Calculated properties

Q: What does HISS give for a freestanding sheet of SeTe2?
A: The calculated largest eigenvalue gap in the neighborhood of the Fermi level is 1.299 eV and the calculated energy gap between occupied and unoccupied states is 1.299 eV.